First-principles data

amorphous SiO2 with 4.1 OH per 100 Å² of surface, reaction O-H* + MoF6 → O-MoF5* + HF at a full inhibitor layer of trimethoxy(propyl)silane (bound by Si(nPr)(OMe)3 + H* → SiC5H13O2* + CH4O; 2.8 per nm²), less one molecule per cell,, 1.45 nm² supercell; rev-vdW-DF2//r²SCAN+rVV10 (remark: not checked against measurements; one patch of a glass that a learned potential made; the slab has a lower form); ΔE‡ relative to the separated reactants 0.68 eV; activation energy from the adsorbed state 1.13 eV; ΔE, separated reactants → adsorbed products 0.08 eV; net reaction energy with reactants and products at infinite separation -0.06 eV